Calculated properties

LAK on r2SCAN geometries gives an In atom (with a share of the trapped electrons; neighbours O at 2.21, 2.26, 2.34 and 2.54 Å; nearest metal Ga at 3.19 Å; 1.75 Å from the defect) at an O vacancy (charge 0; the missing O was bonded to 1 In, 1 Ga and 1 Zn; nearest metals In at 1.8 Å, Ga at 2.5 Å, Zn at 2.6 Å, Zn at 2.7 Å and In at 3.3 Å) in amorphous InGaZnO_x (In/Ga/Zn molar ratio 3/2/1) (remark: such values missed their lab check, which had only other elements; a learned potential made the glass; it may ionize in a larger cell) a ¹¹⁵In nuclear quadrupole coupling constant (C_Q) of -242 MHz and an EFG asymmetry parameter η of 0.44.
HSE06 on r2SCAN geometries predicts that an In atom (bonded to 5 O; 2.83 Å from the defect) at interstitial H (charge -1; as a hydroxyl; nearest metals Zn at 2.4 Å, Zn at 2.5 Å, Zn at 2.6 Å, Zn at 2.7 Å and In at 2.8 Å) in amorphous InGaZnO_x (In/Ga/Zn molar ratio 1/1/2) (remark: such values missed their lab check, which had only other elements; a learned potential made the glass; it may ionize in a larger cell; metals trap two of the electrons, and in HSE06 such forms are almost never as stable as charge +1) has a ¹¹⁵In nuclear quadrupole coupling constant (C_Q) of -192 MHz.
HSE06 on r2SCAN geometries predicts that an In atom (bonded to 6 O; 3.40 Å from the defect) at interstitial H (charge -1; as a hydroxyl; nearest metals Ga at 2.5 Å, Zn at 2.7 Å, Ga at 2.8 Å, Zn at 2.9 Å and In at 2.9 Å) in amorphous In-Ga-Zn oxide (In:Ga:Zn = 1:3:6) (remark: such values missed their lab check, which had only other elements; a learned potential made the glass; metals trap two of the electrons, and in HSE06 such forms are almost never as stable as charge +1; includes a lasting rearrangement of the glass; the sign means little, as η is near 1) has a ¹¹⁵In nuclear quadrupole coupling constant (C_Q) of 92 MHz.
LAK on r2SCAN geometries gives an In atom (bonded to 5 O; to 4 O without the defect; 2.98 Å from the defect) at an O vacancy holding one H (charge +1; as H on metal; the missing O was bonded to 1 In and 3 Zn; nearest metals Zn at 1.9 Å, Zn at 1.9 Å, In at 2.4 Å, Zn at 2.8 Å and In at 3.0 Å) in a-In-Zn-O (cation ratio In:Zn = 1:2) (remark: such values missed their lab check, which had only other elements; a learned potential made the glass; includes a lasting rearrangement of the glass) a ¹¹⁵In nuclear quadrupole coupling constant (C_Q) of -282 MHz.
HSE06 on r2SCAN geometries predicts that an In atom (with a share of the trapped electrons; neighbours O at 2.10, 2.14, 2.15 and 2.24 Å; nearest metal Zn at 2.85 Å; 4.5 Å from the defect) at interstitial H (charge -1; as a hydroxyl; nearest metals In at 2.6 Å, Zn at 2.6 Å, Zn at 2.6 Å, In at 2.7 Å and In at 2.8 Å) in amorphous InGaZnO_x (In/Ga/Zn molar ratio 2/1/2) (remark: such values missed their lab check, which had only other elements; a learned potential made the glass; it may ionize in a larger cell; metals trap two of the electrons, and in HSE06 such forms are almost never as stable as charge +1) has a ¹¹⁵In nuclear quadrupole coupling constant (C_Q) of 262 MHz and an EFG asymmetry parameter η of 0.66.
LAK on r2SCAN geometries predicts that an In atom (with a share of the trapped electrons; neighbours O at 2.06, 2.19, 2.30 and 2.64 Å; nearest metal In at 2.73 Å; 1.56 Å from the defect) at an O vacancy with one H 2.2 Å away (charge -1; as H on metal; the missing O was bonded to 1 Ga and 2 Zn; the metals nearest to the vacant site are In at 1.6 Å, In at 1.8 Å, Ga at 2.5 Å, Zn at 2.6 Å and Zn at 3.2 Å) in amorphous InGaZnO_x (In/Ga/Zn molar ratio 2/1/3) (remark: such values missed their lab check, which had only other elements; a learned potential made the glass; the structure isn't a minimum in HSE06; metals trap two of the electrons, and in HSE06 such forms are almost never as stable as charge +1; includes a lasting rearrangement of the glass) has a ¹¹⁵In nuclear quadrupole coupling constant (C_Q) of 339 MHz and an EFG asymmetry parameter η of 0.89.
LAK on r2SCAN geometries predicts that an In atom (with a share of the trapped electrons; neighbours O at 2.16, 2.17 and 2.21 Å; nearest metal Zn at 2.77 Å; 1.7 Å from the defect) at an O vacancy (charge 0; the missing O was bonded to 2 In and 2 Zn; nearest metals In at 1.7 Å, Zn at 1.9 Å, Zn at 2.1 Å, In at 2.9 Å and Zn at 3.2 Å) in a-In-Zn-O (cation ratio In:Zn = 1:5) (remark: such values missed their lab check, which had only other elements; a learned potential made the glass; it may ionize in a larger cell) has a ¹¹⁵In nuclear quadrupole coupling constant (C_Q) of 332 MHz and an EFG asymmetry parameter η of 0.38.
DFT (r2SCAN) gives an In atom (bonded to 6 O at 2.10 to 2.30 Å) in a-In-Zn-O (cation ratio In:Zn = 1:3) (defect-free, quenched sample 5) (remark: such values missed their lab check, which had only other elements; a learned potential made the glass) a ¹¹⁵In nuclear quadrupole coupling constant (C_Q) of 152 MHz and an EFG asymmetry parameter η of 0.81.
LAK on r2SCAN geometries predicts that an In atom (bonded to 6 O; 2.82 Å from the defect) at interstitial H (charge +1; as a hydroxyl; nearest metals In at 2.6 Å, In at 2.7 Å, In at 2.8 Å, In at 2.9 Å and In at 2.9 Å) in non-crystalline In2O3 (remark: such values missed their lab check, which had only other elements; a learned potential made the glass) has a ¹¹⁵In nuclear quadrupole coupling constant (C_Q) of 184 MHz.
HSE06 on r2SCAN geometries predicts that an In atom (bonded to 4 O and 1 H; to 5 O without the defect; 2.08 Å from the defect) at an O vacancy holding two H (charge +2; as one H on metal and a hydroxyl; the missing O was bonded to 3 In and 1 Zn; nearest metals In at 2.1 Å, In at 2.1 Å, In at 2.6 Å, Zn at 2.9 Å and In at 3.2 Å) in a-In-Zn-O (cation ratio In:Zn = 2:1) (remark: such values missed their lab check, which had only other elements; a learned potential made the glass) has a ¹¹⁵In nuclear quadrupole coupling constant (C_Q) of -167 MHz.
DFT (r2SCAN) gives an In atom (bonded to 6 O at 2.15 to 2.27 Å) in amorphous InGaZnO_x (In/Ga/Zn molar ratio 2/3/1) (defect-free, quenched sample 5) (remark: such values missed their lab check, which had only other elements; a learned potential made the glass) a ¹¹⁵In nuclear quadrupole coupling constant (C_Q) of -135 MHz and an EFG asymmetry parameter η of 0.67.
DFT (r2SCAN) gives an In atom (bonded to 5 O; 3.40 Å from the defect) at interstitial H (charge -1; as a hydroxyl; nearest metals Ga at 2.5 Å, Ga at 2.6 Å, In at 2.9 Å, In at 3.1 Å and Ga at 3.3 Å) in a-In-Ga-O (cation ratio In:Ga = 1:2) (remark: such values missed their lab check, which had only other elements; a learned potential made the glass; it may ionize in a larger cell; metals trap two of the electrons, and in HSE06 such forms are almost never as stable as charge +1) a ¹¹⁵In nuclear quadrupole coupling constant (C_Q) of -212 MHz and an EFG asymmetry parameter η of 0.84.
HSE06 on r2SCAN geometries gives an In atom (bonded to 5 O; 3.85 Å from the defect) at an O vacancy holding one H (charge -1; as H on metal; the missing O was bonded to 1 Ga and 2 Zn; nearest metals Zn at 1.4 Å, Ga at 1.8 Å, Zn at 2.0 Å, Zn at 3.4 Å and In at 3.6 Å) in amorphous In-Ga-Zn oxide (In:Ga:Zn = 1:1:4) (remark: such values missed their lab check, which had only other elements; a learned potential made the glass; it may ionize in a larger cell; metals trap two of the electrons, and in HSE06 such forms are almost never as stable as charge +1) a ¹¹⁵In nuclear quadrupole coupling constant (C_Q) of -198 MHz.
HSE06 on r2SCAN geometries gives an In atom (bonded to 6 O; 3.95 Å from the defect) at an O vacancy holding one H (charge +1; as H on metal; the missing O was bonded to 3 Ga; nearest metals Ga at 1.7 Å, Ga at 1.9 Å, Ga at 2.4 Å, Ga at 3.6 Å and Ga at 3.8 Å) in amorphous In-Ga-Zn oxide (In:Ga:Zn = 1:4:1) (remark: such values missed their lab check, which had only other elements; a learned potential made the glass) a ¹¹⁵In nuclear quadrupole coupling constant (C_Q) of 205 MHz.
HSE06 on r2SCAN geometries predicts that an In atom (bonded to 5 O at 2.00 to 2.43 Å) in amorphous In-Ga oxide (In:Ga = 2:1) (defect-free, quenched sample 7) (remark: such values missed their lab check, which had only other elements; a learned potential made the glass) has a ¹¹⁵In nuclear quadrupole coupling constant (C_Q) of -301 MHz.
HSE06 on r2SCAN geometries gives an In atom (bonded to 5 O at 2.07 to 2.21 Å) in amorphous In-Ga-Zn oxide (In:Ga:Zn = 5:1:6) (defect-free, quenched sample 5) (remark: such values missed their lab check, which had only other elements; a learned potential made the glass) a ¹¹⁵In nuclear quadrupole coupling constant (C_Q) of -220 MHz.